Crystal & Space group & Theory & Result \\
\hline
CaY$_{4}$S$_{4}$ & No. 12 & r2SCAN & EFG V$_{zz}$ (Ca) -0.52 ×10²¹ V/m²; EFG asymmetry (Ca) 0.16; absolute value of the nuclear quadrupole coupling constant of calcium 0.514 MHz; Ca NQR frequency ν$_{NQR}$ (highest line) 0.110 MHz \\
ZrTe$_{3}$ & No. 63 & r²SCAN+rVV10 & EFG V$_{zz}$ (Zr) 1.14 ×10²¹ V/m²; EFG asymmetry (Zr) 0.62; absolute value of the nuclear quadrupole coupling constant of zirconium 4.85 MHz; Zr NQR frequency ν$_{NQR}$ (highest line) 1.37 MHz \\
Fr$_{2}$SnP$_{2}$ & No. 72 & r²SCAN+rVV10 & EFG V$_{zz}$ (Fr) -15.8 ×10²¹ V/m²; EFG asymmetry (Fr) 1; EFG V$_{zz}$ (Sn) -2.22 ×10²¹ V/m²; EFG asymmetry (Sn) 0.00; EFG V$_{zz}$ (P) -8.13 ×10²¹ V/m²; EFG asymmetry (P) 0.70 \\
Te3Br & P-1 & r²SCAN+rVV10 & EFG V$_{zz}$ (Br) -21.2 ×10²¹ V/m²; EFG asymmetry (Br) 0.14; absolute value of the nuclear quadrupole coupling constant of bromine 159 MHz; Br NQR frequency ν$_{NQR}$ (highest line) 79.5 MHz \\
Ag$_{2}$MnSiSe$_{4}$ & No. 31 & r²SCAN+rVV10 & EFG V$_{zz}$ (Si) 0.36 ×10²¹ V/m²; EFG asymmetry (Si) 0.09 \\
Rb4AuO & Cmcm & r²SCAN+rVV10 & EFG V$_{zz}$ (O) -0.57 ×10²¹ V/m²; EFG asymmetry (O) 0.28; absolute value of the nuclear quadrupole coupling constant of oxygen 0.355 MHz; O NQR frequency ν$_{NQR}$ (highest line) 0.105 MHz \\
C$_{20}$H$_{25}$NO$_{5}$ & No. 1 & r²SCAN+rVV10 & EFG V$_{zz}$ (N) -11.5 ×10²¹ V/m²; EFG asymmetry (N) 0.04; absolute value of the nuclear quadrupole coupling constant of nitrogen 5.68 MHz; N NQR frequency ν$_{NQR}$ (highest line) 4.31 MHz \\
Ba2GeS5 & Cm & r²SCAN+rVV10 & EFG V$_{zz}$ (Ba) 2.55 ×10²¹ V/m²; EFG asymmetry (Ba) 0.58; absolute value of the nuclear quadrupole coupling constant of barium 14.5 MHz; Ba NQR frequency ν$_{NQR}$ (highest line) 7.67 MHz; EFG V$_{zz}$ (Ge) 7.47 ×10²¹ V/m²; EFG asymmetry (Ge) 0.39 \\
MgZr$_{2}$Cu$_{2}$ & No. 127 & r2SCAN & EFG V$_{zz}$ (Mg) 0.97 ×10²¹ V/m²; EFG asymmetry (Mg) 0.10; absolute value of the nuclear quadrupole coupling constant of magnesium 4.65 MHz; Mg NQR frequency ν$_{NQR}$ (highest line) 1.39 MHz; EFG V$_{zz}$ (Zr) 4.82 ×10²¹ V/m²; EFG asymmetry (Zr) 0.80 \\
Sr3Pd2Ag & Pnma & r2SCAN & EFG V$_{zz}$ (Ag) 10.9 ×10²¹ V/m²; EFG asymmetry (Ag) 0.22 \\
UNiB$_{4}$ & No. 139 & r2SCAN & EFG V$_{zz}$ (Ni) -2.53 ×10²¹ V/m²; EFG asymmetry (Ni) 0.22; absolute value of the nuclear quadrupole coupling constant of nickel 9.92 MHz; Ni NQR frequency ν$_{NQR}$ (highest line) 5.00 MHz \\
Y$_{5}$PtSb$_{2}$ & No. 62 & r²SCAN+rVV10 & EFG V$_{zz}$ (Sb) -5.52 ×10²¹ V/m²; EFG asymmetry (Sb) 0.87; absolute value of the nuclear quadrupole coupling constant of antimony 72.5 MHz; Sb NQR frequency ν$_{NQR}$ (highest line) 19.6 MHz \\